Simulation summary

* zinc-blende ZnS [F-43m], Ru on Zn's site: r2SCAN (remark: this charge state isn't settled) QTAIM charge of the Ru atom with the defect in the 0 charge state 0.66 e
* rutile GeO2 [P42/mnm], Ru on Ge's site: r2SCAN QTAIM charge of the Ru atom with the defect in the +2 charge state 2.23 e, QTAIM charge of the Ru atom with the defect in the 0 charge state 1.95 e, QTAIM charge of the Ru atom with the defect in the -1 charge state 1.63 e